Calculated properties

- gaseous NiCl2, name: nickel dichloride: B2GP-PLYP-D3(BJ)//ωB97X-D3(BJ) (remark: not checked against measurements; an electronic state is unsure) vertical electron affinity 3.35 eV
- gaseous CuBr, name: copper monobromide: CCSD(T)//ωB97X-D3(BJ) (remark: not checked against measurements) vertical electron affinity 1.34 eV, adiabatic electron affinity 1.37 eV, anion vertical detachment energy 1.51 eV
- gaseous WI3, name: tungsten triiodide: PBE0-D3(BJ)//ωB97X-D3(BJ) (remark: not checked against measurements; probably a little low, as the bonds to iodine come out too short) vertical electron affinity 1.96 eV, anion vertical detachment energy 2.65 eV
- gaseous WCl5(SMe), name: pentachloro(methanethiolato)tungsten: ωB97M-V//ωB97X-D3(BJ) (remark: not checked against measurements; far from the other functionals) vertical electron affinity 3.90 eV, adiabatic electron affinity 4.20 eV, anion vertical detachment energy 4.36 eV
- gaseous SiBr3I, name: tribromoiodosilane: PBE0-D3(BJ)//ωB97X-D3(BJ) (remark: not checked against measurements) vertical electron affinity 0.47 eV, adiabatic electron affinity 1.54 eV, anion vertical detachment energy 2.86 eV
- gaseous AgF2, name: silver difluoride: r2SCAN-D4//ωB97X-D3(BJ) (remark: not checked against measurements) vertical electron affinity 4.02 eV, adiabatic electron affinity 4.19 eV, anion vertical detachment energy 4.43 eV
- gaseous RuI3, name: ruthenium triiodide: B2GP-PLYP-D3(BJ)//ωB97X-D3(BJ) (remark: not checked against measurements; probably a little low, as the bonds to iodine come out too short) vertical electron affinity 2.93 eV, anion vertical detachment energy 3.80 eV
- gaseous VBr4, name: vanadium tetrabromide: PBE0-D3(BJ)//ωB97X-D3(BJ) (remark: not checked against measurements) vertical electron affinity 3.61 eV, adiabatic electron affinity 4.04 eV, anion vertical detachment energy 4.32 eV
- gaseous GeMeI3, name: triiodo(methyl)germane: PBE0-D3(BJ)//ωB97X-D3(BJ) (remark: not checked against measurements; probably a little low, as the bonds to iodine come out too short) vertical electron affinity 0.97 eV, anion vertical detachment energy 2.77 eV
- gaseous RuO, name: ruthenium monoxide: PBE0-D3(BJ)//ωB97X-D3(BJ) (remark: not checked against measurements) vertical electron affinity 1.18 eV, adiabatic electron affinity 1.18 eV, anion vertical detachment energy 1.19 eV
- gaseous InBr2I, name: dibromoiodoindium: CCSD(T)//ωB97X-D3(BJ) (remark: not checked against measurements; probably a little low, as the bonds to iodine come out too short) vertical electron affinity 1.20 eV, anion vertical detachment energy 3.23 eV
- gaseous Rh(C2H4)2, name: bis(ethylene)rhodium: ωB97M-V//ωB97X-D3(BJ) (remark: not checked against measurements; unsure, as CCSD(T) disagrees) vertical electron affinity 0.79 eV, adiabatic electron affinity 0.90 eV
- gaseous GeClI2, name: chlorodiiodogermyl radical: r2SCAN-D4//ωB97X-D3(BJ) (remark: not checked against measurements; probably a little low, as the bonds to iodine come out too short) vertical electron affinity 2.85 eV, anion vertical detachment energy 3.93 eV
- gaseous TaO2I, name: iododioxotantalum: r2SCAN-D4//ωB97X-D3(BJ) (remark: not checked against measurements; probably a little low, as the bonds to iodine come out too short) vertical electron affinity 2.62 eV, anion vertical detachment energy 2.99 eV
- gaseous Si(SiH3)F, name: fluoro(silyl)silicon: ωB97M-V//ωB97X-D3(BJ) (remark: not checked against measurements) vertical electron affinity 1.02 eV, adiabatic electron affinity 1.21 eV, anion vertical detachment energy 1.35 eV
- gaseous Co(NO), name: nitrosylcobalt: B2GP-PLYP-D3(BJ)//ωB97X-D3(BJ) (remark: not checked against measurements; a ground state's spin is unsure; lacks the spin-orbit correction; a species has a lower electronic state than the one used) vertical electron affinity 1.26 eV
- gaseous HfOI2, name: diiodooxohafnium: ωB97M-V//ωB97X-D3(BJ) (remark: not checked against measurements; probably a little low, as the bonds to iodine come out too short) vertical electron affinity 2.14 eV, anion vertical detachment energy 2.35 eV
- gaseous BH2Br, name: bromoborane: CCSD(T)//ωB97X-D3(BJ) (remark: not checked against measurements) vertical electron affinity 0.01 eV, adiabatic electron affinity 0.25 eV, anion vertical detachment energy 0.78 eV
- gaseous Mo(CO)2(NO), name: dicarbonyl(nitrosyl)molybdenum: B2GP-PLYP-D3(BJ)//ωB97X-D3(BJ) (remark: not checked against measurements; spin-contaminated; an electronic state is unsure; lacks the spin-orbit correction) vertical electron affinity 1.21 eV
- gaseous SnCl2I2, name: dichlorodiiodotin: CCSD(T)//ωB97X-D3(BJ) (remark: not checked against measurements; probably a little low, as the bonds to iodine come out too short) vertical electron affinity 1.51 eV, anion vertical detachment energy 3.29 eV
- gaseous NbI, name: niobium monoiodide: CCSD(T)//ωB97X-D3(BJ) (remark: not checked against measurements; probably a little low, as the bonds to iodine come out too short) vertical electron affinity 1.14 eV
- gaseous AuCl, name: gold monochloride: B2GP-PLYP-D3(BJ)//ωB97X-D3(BJ) (remark: not checked against measurements) vertical electron affinity 2.02 eV, adiabatic electron affinity 2.13 eV, anion vertical detachment energy 2.37 eV
- gaseous IrF2, name: iridium difluoride: r2SCAN-D4//ωB97X-D3(BJ) (remark: not checked against measurements; includes a large, rough spin-orbit shift) vertical electron affinity 2.75 eV, anion vertical detachment energy 2.57 eV
- gaseous PtBr(CO), name: bromo(carbonyl)platinum: ωB97M-V//ωB97X-D3(BJ) (remark: not checked against measurements; unsure, as CCSD(T) disagrees; includes a large, rough spin-orbit shift) vertical electron affinity 3.19 eV, adiabatic electron affinity 3.34 eV
- gaseous Ni(PF3)3, name: tris(trifluorophosphine)nickel: r2SCAN-D4//ωB97X-D3(BJ) (remark: not checked against measurements) vertical electron affinity 1.42 eV, adiabatic electron affinity 1.94 eV, anion vertical detachment energy 2.28 eV
- gaseous ZrHCl2, name: dichlorohydridozirconium: ωB97M-V//ωB97X-D3(BJ) (remark: not checked against measurements; spin-contaminated) vertical electron affinity 1.08 eV
- gaseous CBr3I, name: tribromoiodomethane: B2GP-PLYP-D3(BJ)//ωB97X-D3(BJ) (remark: not checked against measurements) vertical electron affinity 1.02 eV, adiabatic electron affinity 1.82 eV, anion vertical detachment energy 2.66 eV
- gaseous SiCl2I2, name: dichlorodiiodosilane: ωB97M-V//ωB97X-D3(BJ) (remark: not checked against measurements) vertical electron affinity 0.22 eV, adiabatic electron affinity 1.53 eV, anion vertical detachment energy 2.76 eV
- gaseous WO2I, name: iododioxotungsten: B2GP-PLYP-D3(BJ)//ωB97X-D3(BJ) (remark: not checked against measurements; probably a little low, as the bonds to iodine come out too short) vertical electron affinity 2.27 eV, anion vertical detachment energy 2.46 eV
- gaseous ZrS, name: zirconium monosulfide: B2GP-PLYP-D3(BJ)//ωB97X-D3(BJ) (remark: not checked against measurements; a ground state's spin is unsure; spin-contaminated) vertical electron affinity 1.20 eV, adiabatic electron affinity 1.30 eV
- gaseous Co(allyl)(CO)2, name: (allyl)dicarbonylcobalt: ωB97M-V//ωB97X-D3(BJ) (remark: not checked against measurements) vertical electron affinity 0.06 eV, anion vertical detachment energy 1.83 eV
- gaseous Ni(OAc), name: (acetato)nickel: B2GP-PLYP-D3(BJ)//ωB97X-D3(BJ) (remark: not checked against measurements; the double hybrid and the other functionals disagree; an electronic state is unsure) vertical electron affinity -0.13 eV